HSE06 run on monoclinic FeCsI2Br in C2/m finished: largest spin moment on one atom = 3.524 μB
PBEsol run on monoclinic Mg16O4AsS11 in Cm finished: largest spin moment on one atom = 0.437 μB
r²SCAN+rVV10 run on CaNi2P2O8 in R-3 finished: largest spin moment on one atom = 1.701 μB
HSE06 run on SrV2MoO8 in C2/m finished: largest spin moment on one atom = 1.469 μB